DFT results

Task: estimate the r2SCAN+rVV10 shifted to the HSE06 gap result for C2H4N8O2Zn (C2/c).
Answer: principal refractive index at 589 nm (axis inclined 13° to c) 1.53, nb(589 nm) 1.84 and 589 nm refractive index along an indicatrix axis inclined at 51° to a 1.95